Computed values

When Ba2Mg2SeS3 in Pmm2 is calculated with HSE06, the mean atomic volume is 26.1 A^3/atom.